According to PET-OMAD-S (machine-learned potential), Hf2VMo2 in #166 (+3.6% uniaxial deformation along [11-20]) has an elastic strain energy of 5.668 meV/atom and a uniaxial tensile stress (negative in compression) of 3.301 GPa. According to PBEsol, CaNiF6 in #148 (+1.5% uniaxial deformation along [1-100]) has an elastic strain energy of 0.195 meV/atom and a uniaxial tensile stress (negative in compression) of 0.321 GPa. According to PET-OMat-S (machine-learned potential), Heusler MnCo2Ge ((001) plane strained biaxially by -4.5%, remaining dimensions unchanged) has an elastic strain energy of 71.35 meV/atom and a mean in-plane stress σ∥ (positive = tensile) of -23.54 GPa. At the PBEsol level, CdHgSTe in #8 ([010]–[001] shear strain: +1.2%) shows an elastic strain energy of 0.209 meV/atom and a τ of 0.190 GPa. At the PBEsol+D3(BJ) level, In in I4/mmm (-1% uniaxial strain along [001]) (remark: doubtful: the k-mesh, or the interpolation on it, may be too coarse) shows an elastic strain energy of 0.505 meV/atom and a uniaxial tensile stress (negative in compression) of -0.465 GPa. According to r2SCAN, hexagonal CdSe (uniaxial ε_[11-20] = -2.25%, ε⊥ = 0) has an elastic strain energy of 3.896 meV/atom and a uniaxial tensile stress (negative in compression) of -1.689 GPa. At the LDA level, MgSc2GeO6 in #164 ((0001) plane strained biaxially by +1.6%, remaining dimensions unchanged) shows an elastic strain energy of 5.848 meV/atom and a mean in-plane stress σ∥ (positive = tensile) of 4.991 GPa. According to r2SCAN+rVV10, Rb2TiCl4Br2 in #139 ((001)-plane biaxial strain: +1.6%) has an elastic strain energy of 1.003 meV/atom and a mean in-plane stress σ∥ (positive = tensile) of 0.344 GPa.